Computed values

Fe10Si (C2/m, monoclinic), (100)-oriented surface, 14.9 Å thick layer by HSE12 => work function 3.94 eV
monoclinic gallium oxide, P_Ga center (6-fold site), 1 of 16 replaced by HSE12 (remark: doubtful) => computed widest gap near the Fermi level 2.658 eV [experiment: undoped Ga2O3 (C2/m): band gap 4.9 eV (bulk)]